AgGaTeSe in Cc by r2SCAN+rVV10 → rms displacement at 298 K (Ag, a) 0.178 Å, rms displacement at 298 K (Ag, b) 0.183 Å, rms displacement at 298 K (Ag, c) 0.179 Å, rms displacement at 298 K (Ga, a) 0.124 Å, rms displacement at 298 K (Ga, b) 0.125 Å, rms displacement at 298 K (Ga, c) 0.122 Å